At the r²SCAN level, Be-doped monoclinic Hf0.5Zr0.5O2 (P21/c) with Be on 3.12% of cation sites and charge-compensating vacancies on 1.56% of O sites (stress-free, one quasi-random Zr16Hf15BeO63 cell) (remark: not checked against measurements) shows a computed band-gap energy (counting any defect levels) of 4.17 eV.
According to PBEsol, tetragonal (P42/nmc) Hf0.5Zr0.5O2 with S on 3.12% of the anion sites (stress-free, one quasi-random Hf16Zr16O62S2 cell) (remark: not checked against measurements; the tetragonal cell is distorted, and is tetragonal only on average) has a computed band-gap energy (counting any defect levels) of 2.83 eV.
At the r²SCAN+rVV10 level, tetragonal (P42/nmc) Hf0.5Zr0.5O2 with Si on 6.25% of the cation sites (clamped to the polar phase's (001) plane at +2% biaxial strain, in its own lowest orientation, one quasi-random Hf15Zr15Si2O64 cell) (remark: not checked against measurements; the tetragonal cell is distorted, and is tetragonal only on average) shows a computed band-gap energy (counting any defect levels) of 4.56 eV.
According to HSE06 on r²SCAN+rVV10 geometries, layered hexagonal GaN doped with 33.3 cat% Dy, held flat (stress-free, one quasi-random Ga32Dy16N48 cell) (remark: this method missed its lab check; 4f levels left out) has a computed band-gap energy (counting any defect levels) of 2.18 eV.
At the HSE06 on r²SCAN+rVV10 geometries level, Ca/Ta co-substituted AlN in the layered hexagonal phase, kept flat, with cation-site fractions of 4.17% and 2.08%, respectively (stress-free, one quasi-random Al45Ca2TaN48 cell) (remark: this method missed its lab check) shows a computed band-gap energy (counting any defect levels) of 3.34 eV.
According to HSE06 on r²SCAN+rVV10 geometries, zinc- and silicon-codoped wurtzite GaN, with 12.5% and 12.5% of cation sites occupied, respectively (stress-free, one quasi-random Ga36Zn6Si6N48 cell, uniform polarization reversal through the layered hexagonal structure) has a computed band-gap energy (at the transition state) of 2.39 eV.
At the r²SCAN level, vacancy-compensated Ga-doped Pca2₁ Hf0.5Zr0.5O2, Ga on 6.25% of cation sites and vacancies on 1.56% of O sites (clamped to the polar phase's (001) plane at -2% biaxial strain, in its own lowest orientation, one quasi-random Hf15Zr15Ga2O63 cell) (remark: not checked against measurements) shows a computed band-gap energy (counting any defect levels) of 4.03 eV.
According to HSE06 on r²SCAN+rVV10 geometries, zinc- and silicon-codoped wurtzite AlN, with 8.33% and 8.33% of cation sites occupied, respectively ((0001) film at +3% biaxial strain, one quasi-random Al40Zn4Si4N48 cell, uniform polarization reversal through the layered hexagonal structure) has a computed band-gap energy (at the transition state) of 4.42 eV.
According to r²SCAN+rVV10, the 180° polarization domain wall on (21-30) in wurtzite-structure ZnS (an IDB* with a kink every 2½ cells, whose step moves those kinks, at -4% biaxial strain across the polar axis) (remark: not checked against measurements; small changes of the gap are unreliable) has a computed band-gap energy (of a single domain, on the supercell's k-mesh) of 2.67 eV, a computed band-gap energy (with the walls, on the supercell's k-mesh) of 2.74 eV, a ΔE_VBM relative to a single domain of 0.01 eV and a conduction band edge relative to a single domain's of 0.08 eV.
At the HSE06 on r²SCAN+rVV10 geometries level, monoclinic (P21/c) ZrO2 with Sr on 6.25% of the cation sites and compensating vacancies on 3.12% of the O sites (stress-free, one quasi-random Zr30Sr2O62 cell) (remark: not checked against measurements) shows a computed band-gap energy (counting any defect levels) of 4.89 eV.
At the LDA level, P42/nmc tetragonal ZrO2, Mg on 6.25% of cation sites, compensating O vacancies on 3.12% of O sites (stress-free, one quasi-random Zr30Mg2O62 cell) (remark: not checked against measurements) shows a computed band-gap energy (counting any defect levels) of 3.92 eV.
At the HSE06 on r²SCAN+rVV10 geometries level, zinc-blende Al0.75Sc0.25N co-doped with 8.33% Zn on the cation sublattice and 8.33% O on the anion sublattice (stress-free, one quasi-random Al32Sc12Zn4N44O4 cell) (remark: this method missed its lab check) shows a computed band-gap energy (counting any defect levels) of 3.86 eV.
According to PBEsol, Al-doped anatase TiO2 with 2 Al substituting for Ti and 1 oxygen vacancy per 8 formula units (lowest arrangement found, (101) film at +2% biaxial strain, space group P-1) (remark: not checked against measurements; for one orientation of the dopants) has a computed band-gap energy of 2.76 eV.
According to HSE06 on r²SCAN+rVV10 geometries, P42/nmc-phase ZrO2 with 3.12% Ga and 3.12% Sc cation substitution, compensated by vacancies on 1.56% of the O sites (stress-free, one quasi-random Zr30GaScO63 cell) (remark: not checked against measurements) has a computed band-gap energy (counting any defect levels) of 5.64 eV.
According to r²SCAN+rVV10, Sm-doped monoclinic Hf0.5Zr0.5O2 (P21/c) with Sm on 18.8% of cation sites and charge-compensating vacancies on 4.69% of O sites (stress-free, one quasi-random Hf13Zr13Sm6O61 cell) (remark: not checked against measurements; 4f levels left out) has a computed band-gap energy (counting any defect levels) of 4.17 eV.
According to LDA, TiO2:Ta,N (rutile, 1 Ta_Ti + 1 N_O in 16 f.u.) (lowest arrangement found, stress-free, space group Cm) (remark: not checked against measurements) has a computed band-gap energy of 1.70 eV.
At the PBEsol level, polar orthorhombic (Pca21) ZrO2 with Ce on 6.25% of the cation sites ((001) film at -3% biaxial strain, one quasi-random Zr30Ce2O64 cell) (remark: not checked against measurements) shows a computed band-gap energy (counting any defect levels) of 2.20 eV.
At the PBEsol level, vacancy-compensated Gd-doped Pca2₁ HfO2, Gd on 12.5% of cation sites and vacancies on 3.12% of O sites ((001) film at +2% biaxial strain, one quasi-random Hf28Gd4O62 cell) (remark: not checked against measurements; 4f levels left out) shows a computed band-gap energy (counting any defect levels) of 3.80 eV.
At the HSE06 level, monoclinic (P21/c) HfO2 with Al on 6.25% of the cation sites, Ti on 3.12% of the cation sites and compensating vacancies on 1.56% of the O sites (stress-free, one quasi-random Hf29Al2TiO63 cell) (remark: not checked against measurements) shows a computed band-gap energy (counting any defect levels) of 5.07 eV.
According to HSE06, polar orthorhombic (Pca21) ZrO2 with La on 6.25% of the cation sites and Nb on 6.25% of the cation sites (stress-free, one quasi-random Zr28La2Nb2O64 cell) (remark: not checked against measurements) has a computed band-gap energy (counting any defect levels) of 4.75 eV.
According to PBEsol, antipolar orthorhombic (Pbca) ZrO2 with Al on 6.25% of the cation sites, Ga on 6.25% of the cation sites and compensating vacancies on 3.12% of the O sites (stress-free, one quasi-random Zr28Al2Ga2O62 cell) (remark: not checked against measurements) has a computed band-gap energy (counting any defect levels) of 3.67 eV.
At the HSE06 on r²SCAN+rVV10 geometries level, La-substituted wurtzite Al0.75Sc0.25N (16.7% cation-site substitution) ((0001) film at +3% biaxial strain, one quasi-random Al28Sc12La8N48 cell, lowest unconstrained path found for polarization reversal in 48 formula units) shows a computed band-gap energy (at the transition state) of 3.27 eV.
At the HSE06 on r²SCAN+rVV10 geometries level, the α-PbO2 phase of TiO2 with 2 neodymium in place of titanium and 1 oxygen vacancy per 16 formula units (lowest arrangement found, stress-free, space group P1) (remark: not checked against measurements; the α-PbO2-type cell is partly reconstructed; the α-PbO2-type cell's phonons weren't tested; 4f levels left out) shows a computed band-gap energy of 4.11 eV.
At the HSE06 on r²SCAN+rVV10 geometries level, perovskite (SrTiO3)_4 containing 3 substitutional Ba at Sr positions (lowest arrangement found, (001) film at 0% biaxial strain, space group Pm) (remark: not checked against measurements; for one orientation of the dopants) shows a computed band-gap energy of 3.74 eV.
At the HSE06 on r²SCAN+rVV10 geometries level, calcium- and tantalum-codoped wurtzite GaN, with 4.17% and 2.08% of cation sites occupied, respectively (stress-free, one quasi-random Ga45Ca2TaN48 cell, lowest unconstrained path found for polarization reversal in 48 formula units) shows a computed band-gap energy (at the transition state) of 2.81 eV.
At the HSE06 on r²SCAN+rVV10 geometries level, La,Nb co-doped antipolar orthorhombic Pbca Hf0.5Zr0.5O2 with 12.5% La and 12.5% Nb on the cation sites (stress-free, one quasi-random Hf12Zr12La4Nb4O64 cell) (remark: not checked against measurements) shows a computed band-gap energy (counting any defect levels) of 4.16 eV.
According to HSE06 on r²SCAN+rVV10 geometries, Ti:Hf0.5Zr0.5O2 in the antipolar Pbca phase, 6.25 cation% Ti (clamped to the polar phase's (111) plane at +2% biaxial strain, in its own lowest orientation, one quasi-random Hf15Zr15Ti2O64 cell) (remark: not checked against measurements) has a computed band-gap energy (counting any defect levels) of 4.52 eV.
At the HSE06 on r²SCAN+rVV10 geometries level, Be-substituted wurtzite ZnO (33.3% cation-site substitution) (stress-free, one quasi-random Zn32Be16O48 cell, lowest unconstrained path found for polarization reversal in 48 formula units) shows a computed band-gap energy (at the transition state) of 3.60 eV.
At the HSE06 on r²SCAN+rVV10 geometries level, perovskite (SrTiO3)_4 containing 1 substitutional Hf at Ti positions ((001) film at 0% biaxial strain, space group P1) (remark: not checked against measurements; for one orientation of the dopants) shows a computed band-gap energy of 3.79 eV.
At the HSE06 on r²SCAN+rVV10 geometries level, rocksalt-structured GaN with 16.7% of its cation sites taken by Mg and 16.7% by Hf (stress-free, one quasi-random Ga32Mg8Hf8N48 cell) (remark: this method missed its lab check) shows a computed band-gap energy (counting any defect levels) of 3.05 eV.
According to LDA, perovskite (SrTiO3)_8 containing 4 substitutional Ca at Sr positions (one quasi-random cell, (001) film clamped to the lattice of SrRuO3, space group Pm) (remark: not checked against measurements; for one orientation of the dopants) has a computed band-gap energy of 2.11 eV.
According to HSE06 on r²SCAN+rVV10 geometries, Y-substituted wurtzite GaN (33.3% cation-site substitution) ((0001) film at -3% biaxial strain, one quasi-random Ga32Y16N48 cell, lowest unconstrained path found for polarization reversal in 48 formula units) has a computed band-gap energy (at the transition state) of 3.06 eV.